* reaction SiH2I2* → SiH2I* + I* on Si-terminated IrSi(011) (axes b < a < c) precovered with 2.5 CH2CHCH2 per nm², in-plane cell area 1.57 nm²: harmonic transition-state theory on r²SCAN+rVV10//rev-vdW-DF2 (remark: the same calculation in rev-vdW-DF2 missed its lab check on clean surfaces' barriers; any barrier to entering the layer is left out; the saddle is mainly another motion than the bond's breaking) log10 of the reaction probability per collision from the gas (300 °C, if the layer doesn't block it) -7.5
* gaseous Ru(allyl)I, name: (allyl)iodoruthenium: binary-encounter-Bethe (BEB) theory on G0W0 levels//ωB97X-D3(BJ) (remark: not checked against measurements) peak total electron-impact ionization cross section 20.2 Å², electron energy at the peak of the ionization cross section 65 eV